## V-doped 4H-SiC (P6₃mc, 1.3×10²¹ cm⁻³, 2.78% of Si sites substituted), periodic supercell, dopant charge state q = 0, k site next to 4 C, undoped r2SCAN cell parameters, site point group Cs, SOC not included
r²SCAN results
remark: not checked against measurements; another form is close in energy, and other methods may prefer it
calculated average energy above EV of the second-lowest majority-spin defect band in the gap: 1.83 eV
calculated lowest energy of the second-lowest majority-spin impurity band in the forbidden gap, measured from the valence-band maximum: 1.73 eV
calculated top of the second-lowest majority-spin impurity band in the band gap, measured from the valence-band maximum: 1.90 eV
occupancy of the second-lowest majority-spin band of impurity states in the forbidden gap: 0.0 %
V character of the second-lowest majority-spin impurity band in the band gap: 84 %
weight of the second-lowest majority-spin in-gap impurity band on the atoms neighboring V: 3 %